Simulation summary

When CH₆F₆N₃As (R3̄m, #166) is calculated with r2SCAN+D4, the volume is 9.5 Å³/atom.
When Hf4FeCu3 (Pmmm) is calculated with GGA-PBEsol, the volume is 15.9 Å³/atom.
We ran AM05 on LaCu₆As₂ (P4/mmm, #123) (remark: doubtful: it includes the strain energy of another functional's geometry) and found that its formation energy is -0.34 eV/atom.
We ran r²SCAN on La2TiZnAs2O2 (P-4m2) (+1.5% uniaxial strain along [100], other dimensions held) and found that its density of states within about 0.2 eV of the Fermi level is 0.495 states/eV per atom, its energy relative to the unstrained cell is 2.177 meV/atom and its uniaxial stress, positive in tension is 2.327 GPa.
We ran r2SCAN+SOC on TaW₄Cr₄ (I4/mmm, #139) (under biaxial strain of +1% in the (001) plane) and found that its density of states within about 0.2 eV of the Fermi level is 0.494 states/eV per atom.
We ran r²SCAN on BiTiO₃ (P6₃/mmc, #194) and found that its reflectance at 589 nm is 15.11 %, its refractive index at 589 nm is 1.008, its extinction coefficient at 589 nm is 0.847, its refractive index at 193 nm is 2.214 and its extinction coefficient at 193 nm is 1.539.
When Sn₂ZnCdTe₄ (P3m1, #156) ((0001) in-plane biaxial strain of +2%, no out-of-plane cell relaxation) is calculated with rev-vdW-DF2, the energy relative to the unstrained cell is 4.756 meV/atom and the mean in-plane stress, positive in tension is 1.121 GPa.
When Ni₅Cu₂Au₂ (Immm, #71) (under biaxial strain of -2% in the (001) plane) is calculated with PET-OMat-S (machine-learned potential), the energy relative to the unstrained cell is 8.203 meV/atom and the mean in-plane stress, positive in tension is -5.174 GPa.
In experiments on HfO2 (monoclinic, P21/c), the formation enthalpy is -1144.7 kJ/mol (298 K). When anatase hafnium oxide is calculated with GGA-PBEsol, the formation energy is -3.65 eV/atom.
We ran GGA-PBEsol on MgCoIrSn (F4̄3m, #216) (under biaxial strain of +1.5% in the (110) plane) and found that its mean in-plane stress, positive in tension is 3.981 GPa.
When MoRhCo6 (P4/mmm) is calculated with LDA (VWN), the net magnetic moment is 0.66 μB/atom.
We ran r²SCAN on CdZrCu₄ (F4̄3m, #216) and found that its density of states within about 0.2 eV of the Fermi level is 0.210 states/eV per atom.
When CaPb₂Hf₃O₉ (Cmmm, #65) is calculated with vdW-DF-cx (remark: doubtful), the hole mass (harmonic mean over directions) is 1.637 m_e.
We ran WC on TaRuGe (P-6m2) and found that its lowest optical phonon at the zone centre (negative if imaginary) is 114.4 cm⁻¹.
When MoSn₃S₆Se₂ (C2/m, #12) (under an applied pressure of 2 GPa) is calculated with r²SCAN, the volume is 23.0 Å³/atom.
When Ti₉Al₃C₂N (P3̄m1, #164) (under biaxial strain of -2.4% in the (101̄0) plane) is calculated with GGA-PBEsol, the volume is 13.6 Å³/atom.